Simulation summary

With PET-OMat-S (machine-learned potential), we obtain for Nb3C2 [R-3c] a ΔHf of -0.53 eV per atom.